Simulation summary

double perovskite NbAlSr2O6, Fe_Nb, sublattice concentration 1/4; r²SCAN; net spin moment of the cell 3 μB; largest spin moment on one atom 2.545 μB
ordered HgS0.1Se0.1Te0.8 (P1, triclinic), neutral V_Hg (site 2 of 10), 40-site supercell; r²SCAN; mean outward shift of the defect site's first shell of neighbours -0.106 Å; largest shift of a host atom 1.192 Å
PdCoZr4 (P4/mcc, tetragonal), neutral V_Pd, pure-element reservoirs, 24-atom supercell; HSE06 (remark: doubtful: it includes the strain energy of another functional's geometry); formation energy 2.76 eV
Ag6La2Ca (P6/mmm, hexagonal), neutral Ag_i, pure-element reservoirs, 27-atom supercell; PET-MAD-S 1.6 (machine-learned potential); formation energy 0.41 eV
ZnPtRhSc (F-43m, cubic), (1 1 0) surface plane, slab thickness = 4.4 Å; LDA (remark: doubtful: it includes the strain energy of another functional's geometry); surface energy 1.93 J/m²
PbHf2C MAX phase, (11-20) surface plane, slab thickness = 8.3 Å; PBEsol; work function 3.75 eV
Al4Ni2TaTi (Pmm2, orthorhombic); MACE-MPA-0 (machine-learned potential); formation energy -0.34 eV per atom
Bi2S2Te (R3m), sheet, 2 layers; GW (G₀W₀@r2SCAN); theoretical smallest direct gap 1.024 eV
ilmenite TiNiO3 (R-3, rhombohedral), (11-20) surface plane, slab thickness = 7.5 Å; PBEsol (remark: not the ground state); electron affinity 5.70 eV
InBiO3 (Pna2_1, orthorhombic), (1 0 0) surface plane, slab thickness = 6.0 Å; HSEsol; ionization potential 6.91 eV
AlAg2Ba (R-3m, rhombohedral); MACE-MPA-0 (machine-learned potential); lowest optical phonon at the zone centre (negative if imaginary) 54.47 cm⁻¹
Fe2CoPt2Ni3 (P4mm), neutral Ni-on-Pt antisite, 32-atom cell, from the pure elements; r²SCAN; formation energy 0.16 eV
AgSbSeS2 (Cm); r²SCAN; formation energy -0.14 eV per atom
GaSiO3 (P-31m, trigonal), (11-20) surface plane, slab thickness = 9.4 Å; HSE06; surface energy 1.18 J/m²
CuAg (P4/nmm, tetragonal), (1 0 0) surface plane, slab thickness = 4.3 Å; HSE06; work function 4.13 eV
FeSmO3 (Pnma, orthorhombic); HSE06; largest spin moment on one atom 4.931 μB
PbSi3C2Ge2 (Fmm2); r²SCAN (remark: doubtful: the k-mesh, or the interpolation on it, may be too coarse); lattice constant a 6.461 Å; lattice constant b 7.879 Å
Sc3NO3 (P2_1/m, monoclinic), Si_N, sublattice concentration 1/4; r²SCAN; lattice constant a 6.060 Å; lattice constant b 3.258 Å; lattice constant c 8.771 Å; mean distance from the doped site to its 5 nearest neighbours 2.435 Å; change in volume per atom 5.631 %
ZnTa2Ti2 (Fmmm, orthorhombic), (1 0 0) surface plane, slab thickness = 6.9 Å; PBEsol; density of states within about 0.2 eV of the Fermi level 1.363 states/eV per atom
CoAgRb2Cl6 (P-3m1, trigonal), (10-10) surface plane, slab thickness = 11.8 Å; PET-OMat-S (machine-learned potential); surface energy 0.08 J/m²
ScNaAs2O7 (C2, monoclinic), neutral V_As, pure-element reservoirs, 33-atom supercell; r2SCAN+D3(BJ); formation energy 9.35 eV
Al2Sc (P6/mmm, hexagonal), (11-20) surface plane, slab thickness = 6.7 Å; r²SCAN; density of states within about 0.2 eV of the Fermi level 0.640 states/eV per atom
Cu2AgLa8 (C2/m, monoclinic); r2SCAN+SOC (remark: doubtful: it includes the strain energy of another functional's geometry); formation energy -0.11 eV per atom
ordered GaTe0.5Se0.5 (C2/m, monoclinic), ultrathin sheet, 1 ML; r2SCAN+D3(BJ); mean electron effective mass 0.21 electron masses